DFT results

r2SCAN meta-GGA predicts that BiAuO2 (space group P21/m) has an electrons per atom (filled shells, O 2p) of 5.0 and a band centre from the valence band top (filled shells, O 2p) of -3.66 eV. r2SCAN meta-GGA predicts that NaInCr2O8·2H2O (space group C2/m) has an elastic constant (C46) of 3.9 GPa. r2SCAN meta-GGA gives Zr2PtCu (space group P21/m) an interband ε2 (3 eV) of 13 and an interband ε2 (5 eV) of 9.0. r2SCAN meta-GGA predicts that Ba2MgAg4Ge3 (space group P-4m2) has a shear modulus of 24.8 GPa, a Young's modulus of 64.9 GPa, a Poisson ratio of 0.31, a density of 6.67 g/cm³, a hydrostatic bulk modulus of 56.5 GPa and a universal anisotropy index of 0.63.